* Sr2Bi3 [Immm]: PET-MAD-S 1.6 (machine-learned potential) (remark: without LO-TO splitting) highest zone-center phonon frequency 121 cm-1
* ordered WGe0.75Si1.25 [Amm2]: DFT (r2SCAN) formation energy -0.12 eV/atom